Calculated properties

triclinic Sr3LaTa2Fe2O12 (P1), non-spin-polarized by BEEF-vdW → theoretical band gap 0.00 eV
tetragonal ZrNi2Al5 (I4/mmm) by r²SCAN → volume 14.4 Å³/atom
monoclinic Li5BiO5 (C2/m) by PBEsol → electron effective mass 0.54 m_e
tetragonal BaGe2 (I4/mmm) by r²SCAN → formation energy -0.32 eV/atom
Ba2Pt2Pd2As3 (I-4m2) by PBEsol → elastic constant C33 167.1 GPa, elastic constant C44 39.21 GPa, Poisson's ratio (Hill average) 0.333, longitudinal speed of sound in a polycrystal 3.987 km/s, transverse speed of sound in a polycrystal 1.995 km/s, elastic Debye temperature 239.9 K
tetragonal AgCu2Cl4 (P-42m), pressure: 2 GPa by r²SCAN → lattice constant a 5.149 Å, lattice constant c 5.753 Å, density 4.102 g/cm³, mean distance to the nearest neighbour 2.299 Å, shortest distance from Cl to its first shell of neighbours 2.264 Å, longest distance from Cl to its first shell of neighbours 2.505 Å
tetragonal HgMnSeTe (P-4m2) by PBEsol+SOC (remark: not the ground state) → magnetic moment 1.24 μB/atom
monoclinic C7H5As (Pc) by rev-vdW-DF2 → electron effective mass 2.05 m_e
monoclinic Ag2ZnGa2S5 (Cm) by r²SCAN → volume 21.1 Å³/atom
Cs2NaFeBr6 (Fm-3m) by PET-OMat-S (machine-learned potential) (remark: not the ground state) → longitudinal speed of sound in a polycrystal 2.670 km/s, transverse speed of sound in a polycrystal 1.390 km/s, elastic Debye temperature 142.5 K
rutile TaO2 (P42/mnm), +1.5% [100] uniaxial strain by v2-sregTM → density of states within about 0.2 eV of the Fermi level 0.374 states/eV per atom
cubic MgRh2S4 (Fd-3m) by GW (G0W0 from HSE06) → theoretical smallest direct gap 2.116 eV
cubic Rh4Ni3PtGe4 (P-43m) by PBEsol → density of states within about 0.4 eV of the Fermi level 0.461 states/eV per atom
orthorhombic CoPdNi3 (Imm2), +2.4% [001] uniaxial strain by r²SCAN → density of states within about 0.2 eV of the Fermi level 1.110 states/eV per atom, spin polarisation near the Fermi level -74.74 %, largest spin moment on one atom 2.028 μB
monoclinic MgPbSn2Te4 (P2/m) by PET-OMAD-S (machine-learned potential) → volume 30.5 Å³/atom
Ta2SiSeTe (P3m1), +2% uniaxial strain along [1-100] by r2SCAN+D3(BJ) → volume 21.8 Å³/atom